| crystal | symmetry | case | functional | remark | result |
|---|---|---|---|---|---|
| amorphous InZnO_x (In/Zn = 5/1) | - | In atom (bonded to 5 O; to 6 O without the defect; 3.33 Å from the defect) at interstitial H (charge -1; as a hydroxyl; nearest metals In at 2.5 Å, In at 2.5 Å, In at 2.6 Å, In at 2.9 Å and In at 2.9 Å) | HSE06 on r²SCAN geometries | such values missed their lab check, which had only other elements; a learned potential made the glass; the structure isn't a minimum in HSE06; it may ionize in a larger cell; metals trap two of the electrons, and in HSE06 such forms are almost never as stable as charge +1; includes a lasting rearrangement of the glass | C_Q (e²qQ/h) of ¹¹⁵In 189 MHz |
| TiI on Al-terminated Al$_3$Ti(110) with 5.7 preadsorbed Al(CH$_3$) per nm² | - | surface cell area 1.4 nm² | rev-vdW-DF2 | this method missed its lab check on clean surfaces; the layer rearranges into a lower form than its reference; the search may have missed a lower arrangement of the layer | formation energy relative to Ti(s), HI(g) and H$_2$(g) -2.10 eV; coverage-induced change in adsorption energy from the clean surface (positive if weaker) -0.55 eV |
| surface reaction HCHO(a) → HCO(a) + H(a) on the N termination of ε-TaN(10-11) | - | - | rev-vdW-DF2 | - | r(C···H) of the scissile bond in the transition structure 1.71 angstrom; imaginary frequency of the transition state (magnitude, rigid slab) 780 cm^-1; q$_{Bader}$(ads) at the TS -1.34 e; zero-point energy contribution to the forward activation barrier -0.13 eV |
| reaction TiI4* → TiI3* + I* on Al-terminated γ-TiAl(110) precovered with 17.5 Al per nm² | - | surface cell area 1.37 nm² | RPBE//rev-vdW-DF2 | it binds differently on the clean surface; DFT didn't follow the whole path; the clean surface's value is doubtful | ΔΔE_TS (covered − clean, each vs. gas phase) -0.61 eV |
| amorphous In-Ga-Zn-O (In:Ga:Zn = 1:3:6) | - | O atom (bonded to 1 Ga and 3 Zn at 1.82 to 2.04 Å), no defects, quench #6 | r²SCAN with semicore states | such values missed their lab check; a learned potential made the glass | oxygen-17 quadrupolar coupling C_Q -3.11 MHz |
| N1 Zr1 | No. 225 | cleavage on the (111) plane, complementary N- and Zr-terminated surfaces, initial interplanar distance 1.32 Å at the cleavage plane | r2SCAN | not checked against measurements; r2SCAN probably overstates the clean faces' magnetism | Griffith work of fracture after relaxation in a 1×1 in-plane cell (both fracture surfaces together) 5.67 J/m^2; unrelaxed work of separation (both surfaces combined) 9.43 J/m^2; maximum traction under rigid separation 54.7 GPa; separation δ at maximum traction 0.75 angstrom; unrelaxed work of separation per bond broken 1.79 eV |
| baddeleyite (ZrO$_2$) | - | Ga$_\text{Zr}$–N$_\text{O}$ complex, charge +3, spin 1/2, on the O site with 3 Zr at a mean 2.09 Å, about C1 symmetry, nucleus: Zr with 7 O at 2.03 to 2.43 Å, 3.44 Å from the atom with the most spin | r²SCAN on HSE06 geometries | the isotropic part is numerically unsure by about 3 MHz; the isotropic part lacks core polarization; in a test radical the isotropic part was over 25% off the all-electron value | isotropic ⁹¹Zr HFCC -3.70 MHz |
| m-Hf$_{0.5}$Zr$_{0.5}$O$_2$ (-111) slab in vacuum (P21/c, 6 cation layers) | - | Hf and Zr in alternate planes, bare, doped with 1 Ta for Hf and 1 N for O per 44 Å² cell, dopants in the second cation layer | r²SCAN+rVV10 | not checked against measurements | average effective coordination number (ECN) of tantalum atoms 6.8; average bond length d$_{avg}$ at the Ta site 2.066 angstrom; mean Ta Bader charge 2.92 e; mean number of cations bound to N 4; average bond length d$_{avg}$ at the N site 2.130 angstrom; mean N Bader charge -1.63 e |
| monoclinic Ga$_2$O$_3$ | - | Li$_\text{Ga}$, Ga site with CN = 6, q = -2, Cs defect geometry | r2SCAN | - | mean Li–O distance (defect Li to 3 O neighbours) 2.007 angstrom; net μ$_{spin}$ 0 μ_B |
| amorphous Ga-Zn oxide (Ga:Zn = 5:1) | - | Ga atom (bonded to 5 O; 3.85 Å from the defect) at an O vacancy (charge 0; the missing O was bonded to 3 Ga; nearest metals Ga at 1.5 Å, Ga at 1.7 Å, Ga at 2.9 Å, Ga at 3.0 Å and Zn at 3.5 Å) | LAK on r²SCAN geometries | such values missed their lab check; a learned potential made the glass | nuclear quadrupole coupling constant C_Q of ⁷¹Ga 13.0 MHz |
| β-Si$_3$N$_4$(0001) with OH and NH coverages of 6.0 and 6.0 nm⁻² | - | etch step (*N)2(*NH)Si(OH) + H2O(g) → (*N)(*NH)Si(OH)2 + *NH (H2O breaking the Si-N back bond (to *N), with a neighbouring group of the surface as the proton's relay), 1.50 nm² surface cell | r²SCAN+rVV10 | this method missed its lab check on barriers; the saddle may be that of another motion; the surface is metastable, as it has a lower form | activation energy from the adsorbed state 1.98 eV; transition-state energy minus the sum of the isolated reactant energies 1.35 eV; E$_a$,rev 0.69 eV |
| GaN(0001)–Al$_2$O$_3$ interface structure | - | N atom (bonded to 4 Ga at 1.90 to 2.00 Å; 2.5 Å from the defect's centre; 1.6 Å into the GaN from the interface at the Ga face (0001) of GaN) at interstitial H (charge -1; 0.1 Å into the amorphous Al2O3 from the interface at the Ga face (0001) of GaN) in a stack | PBEsol ΔSCF on HSE06 geometries | atoms' shifts narrowly missed their lab check; one small model of the interface; the glass has partly ordered | ΔE$_B$(N 1s) with respect to the mean E$_B$ inside the GaN without the defect -0.88 eV; ΔE$_{init}$(N 1s) relative to the mean binding energy inside defect-free GaN -0.92 eV; screening contribution to the N 1s core-level shift, referenced to the average inside the GaN without the defect 0.04 eV |
| Ru(0001) (clean surface) | - | surface Ru atom (bonded to 9 Ru, and to F of the adsorbate; level with the adsorbate-free surface's top heavy atom; one of 3 alike) beside intact adsorbed TiF4, 0.99 nm⁻² coverage | r²SCAN on r²SCAN+rVV10 geometries | - | Bader charge on Ru in the ground state 0.16 e; Ru Bader charge (core-hole state, incl. hole charge) -0.12 e |
| amorphous In-Zn oxide (In:Zn = 1:3) | - | O atom (bonded to 4 Zn; 3.25 Å from the defect) at interstitial H (charge -1; as a hydroxyl; nearest metals Zn at 2.4 Å, Zn at 2.7 Å, Zn at 2.7 Å, In at 2.8 Å and In at 2.9 Å) | LAK on r²SCAN geometries | such values missed their lab check; a learned potential made the glass; it may ionize in a larger cell; metals trap two of the electrons, and in HSE06 such forms are almost never as stable as charge +1; includes a lasting rearrangement of the glass | oxygen-17 quadrupolar coupling C_Q -1.50 MHz |
| Rh(CH$_2$CHCH$_2$)(CO)$_2$/RhSi(011) (MnP-type, b < a < c setting, Si-terminated) with 7.6 Cl/nm² preadsorbed | - | surface cell area 1.58 nm² | rev-vdW-DF2 | a rough estimate, and no saddle | energy barrier for the molecule to penetrate the adlayer, relative to the gas phase 0.31 eV |
| N replacing O near the amorphous SiO$_2$/amorphous InGaZnO$_4$ interface (structural model 2) | - | in the amorphous InGaZnO$_4$, 3.5 Å away from interface 1 | r2SCAN | one site in one model; shallow levels aren't counted; includes a wider rearrangement of the stack | energetically favored charge state with the Fermi level at the top of the valence band of amorphous InGaZnO$_4$ 5 e |
| amorphous InZnO_x (In/Zn = 2/1) | - | O atom (bonded to 3 In and 1 Zn at 2.11 to 2.17 Å), no defects, quench #7 | LAK on r²SCAN geometries | such values missed their lab check; a learned potential made the glass | oxygen-17 quadrupolar coupling C_Q 2.14 MHz |
| BN | F-43m | C on N's site next to Mg on B's site, charge +1, spin 1/2, about C1 symmetry, nucleus: N with 4 B at 1.55 to 1.57 Å, 2.39 Å from the atom with the most spin | HSE06 | probably depends on the cell's size | ¹⁴N isotropic hyperfine coupling constant 4.84 MHz; ¹⁴N dipolar HFCC A$_{dip}$ (A∥ = A$_{iso}$ + 2A_dip) 3.94 MHz; quadrupolar coupling constant C$_Q$ for nitrogen-14 0.49 MHz; η$_{EFG}$ 0.03; local spin population from Voronoi analysis 0.061 electrons; PAW-sphere s spin population of the atom 0.003 electrons |
| Ni3 Si1 | No. 221 | Hf$_\text{Ni}$, element-rich limits at μ$_i$ = μ$_i$(pure element) or where a vacancy formation energy reaches zero, other compounds neglected | optB86b-vdW on r²SCAN geometries | not checked against measurements | heat of solution of bulk hafnium at the Ni-rich limit 0.59 eV; heat of solution of bulk hafnium at the Si-rich limit -0.01 eV |
| second transition state in the aqueous oxidation of the Ge-Si bond of GeH(SiH3)(OH)-SiH3 (a cluster model of SiGe) by peracetic acid with HF | - | 3 further explicit waters, etchant at 1 mol/L, its parts already together, multistep oxidation; at this point: Ge-O forms, Ge-Si breaks, O-O breaks and 3 H transfers | ωB97M-V/SMD//B3LYP-D4 | - | WBI of the Ge–Si bond to the leaving group 0.71; intrinsic atomic orbital partial charge on the central germanium atom 0.36 e; leaving-silicon IAO charge 0.70 e; Wiberg bond index of the forming Ge–O bond 0.15 |
| the reaction CCHCH2CCCHCHC* → CCH2CHC* + CCHCHC* on Rh(211) precovered with 5.6 O per nm² | - | 1.07 nm² cell | harmonic transition-state theory on optB88-vdW//rev-vdW-DF2 | the same calculation in rev-vdW-DF2 missed its lab check on clean surfaces' barriers; the surface itself rearranges; the layer rearranges into a higher form than its reference, and a lower one may exist; the barrier may be too high, as the path starts above the reactants' lowest state; the saddle has no imaginary mode on a rigid slab; the search may have missed a lower arrangement of the layer | base-10 logarithm of the forward reaction rate constant in s⁻¹ at 200 °C -2.4; base-10 logarithm of the forward reaction rate constant in s⁻¹ at 300 °C 0.4; base-10 logarithm of the forward reaction rate constant in s⁻¹ at 400 °C 2.3 |
| Ga vacancy near the Al$_2$SiO$_5$/GaN(0001) interface | - | 1.5 Å into the GaN from interface 2, the N face, (000-1), of GaN against Al2SiO5, at a site bonded to 4 N, Fermi level at the VBM of GaN, against α-Ga | HSE06 | one site in one model; the defect moves or rebonds away from this site; a hybrid's energy for a metal is a doubtful reference; not checked against measurements | defect formation energy in charge state +2 3.00 eV; defect formation energy in charge state +1 4.85 eV |
| (100) HfF$_4$ | - | reaction Hf(SCH3)3* + F* + CH3SH(g) → Hf(SCH3)4* + HF(g) at a top Hf atom (originally bonded to 6 F), 1.52 nm² surface cell | rev-vdW-DF2//r²SCAN+rVV10 | not checked against measurements; a state may be metastable | reaction energy of the ligand uptake step 1.06 eV |
| amorphous In-Ga-Zn-O (In:Ga:Zn = 2:1:3) | - | Zn atom (bonded to 4 O; 2.87 Å from the defect) at an O vacancy holding two H (charge +2; as one H on metal and a hydroxyl; the missing O was bonded to 3 In and 1 Zn; nearest metals In at 2.0 Å, Zn at 2.3 Å, In at 2.4 Å, In at 2.8 Å and Zn at 2.8 Å) | HSE06 on r²SCAN geometries | such values missed their lab check; a learned potential made the glass; the sign means little, as η is near 1 | electric quadrupole interaction constant C_Q(⁶⁷Zn) -23.0 MHz |
| o-phase Hf$_{0.5}$Zr$_{0.5}$O$_2$(100) on an amorphous SiO$_2$ layer | - | Si atom (bonded to 1 H at 1.42 Å and 3 O at 1.61 to 1.66 Å; bonded to the added H; 1.1 Å into the amorphous SiO2 from the interface) at an O vacancy with added 2 H (charge 0; 0.3 Å into the amorphous SiO2 from the interface) in a stack | HSE06 ΔSCF | atoms' shifts narrowly missed their lab check; one small model of the interface; the alloy is an ordered stand-in; atoms move off their sites; the frozen core made Si's shifts 12% too large in test molecules | Si 2p BE shift vs. the same atom without the defect -0.45 eV |
| Zr at the [-111] Σ13 (431) symmetric tilt grain boundary in bcc Mo | - | 1.01 nm² per solute atom | r2SCAN | only its sign was checked against measurements | free-surface minus interface segregation energy per solute atom (Rice-Wang, negative = embrittling), with the most stable site on either fracture surface -0.15 eV; change in work of separation per unit area (solute at its most stable site on either fracture surface) -0.02 J/m^2 |
| OH-terminated α-cristobalite SiO$_2$(101) with 4.9 OH nm⁻² as single silanols | - | reaction O-In(NMe2)2* + NH3 → O-In(NH2)(NMe2)* + HNMe2 (co-reactant's ligand exchange; following O-H* + In(NMe2)3 → O-In(NMe2)2* + HNMe2; the grafted In is bonded to one O and one OH of the surface), 1.63 nm² supercell | HSE06-D3(BJ)//r²SCAN+rVV10 | the saddle covers only a later part of the step; the starting surface has a lower form | calculated HOMO–LUMO gap of the thin slab at the TS (including surface states) 4.47 eV |
| acid–base equilibrium [Au(C$_3$H$_4$N$_2$)(H$_2$O)$_3$]³⁺ ⇌ H⁺ + [Au(C$_3$H$_4$N$_2$)(OH)(H$_2$O)$_2$]²⁺ in aqueous medium | - | ligand, in any protonation state: imidazole | PBE0-D3(BJ)/SMD//B3LYP-D4 with no outer waters and a literature proton hydration energy | the same calculation in ωB97M-V/SMD missed its lab check; the method's mean absolute error on like measurements is 4.1 log units | −log K$_a$ at 25 °C -15.0 |
| cubic Y2O3 | Ia-3 | Fe on Y's site, charge +1, spin 2, on the Y site with 6 O at a mean 2.28 Å, about Ci symmetry, nucleus: Fe with 6 O at 1.94 to 2.26 Å, part of the defect and with the most spin | HSE06 | - | local spin population from Voronoi analysis 3.764 electrons; PAW-sphere s spin population of the atom 0.027 electrons; local p-channel spin population (PAW-sphere projection) 0.025 electrons; N$_d$↑ − N$_d$↓ in the atom's PAW sphere 3.677 electrons |
| α-Ga$_2$O$_3$ in space group R-3c with Hf on 1.56% of its Ga sites, N(Hf) = 6.5×10²⁰ cm⁻³ | - | periodic dopants in charge state q = 0, undoped lattice parameters from r2SCAN, w/o SOC | r2SCAN | the same calculation in HSE06 missed its lab check | optical mass for the same number of electrons added to the frozen bands of the undoped host 0.374 m₀; unscreened plasma energy of the undoped host in the rigid-band approximation at the same electron concentration 1.55 eV |
| clean MgO(100) | - | N atom (bonded to 2 C and Zr, and to Mg of the surface; N-C 1.46 Å, N-Zr 2.09 Å, N-surface Mg 2.45 Å) of intact adsorbed Zr(NMe2)4, 0.71 nm⁻² coverage | r²SCAN ΔSCF on r²SCAN+rVV10 geometries | not checked against measurements | N 1s BE shift vs. N bonded to 2 C and Zr in TDMAZ vapor -0.14 eV; initial-state component of the N 1s chemical shift with respect to nitrogen bonded to 2 C and one Zr in gaseous tetrakis(dimethylamino)zirconium 0.71 eV; final-state (screening) part of the N 1s shift relative to N bonded to 2 C and Zr in gaseous Zr(NMe2)4 -0.85 eV |
| aqueous-phase TS2 for Si-O bond dissociation of the organosilicate low-k dielectric cluster Si(CH$_3$)(OH)$_2$-OSiH$_3$ by HF$_2$⁻ | - | 2 further explicit waters, etchant at 1 mol/L, associative path; at this point: Si-O breaks and H transfer | B3LYP-D4/C-PCM | - | interatomic distance r(Si-O) for the bond to the departing group 1.977 angstrom; modulus of the imaginary frequency ω$_i$ 118 cm^-1 |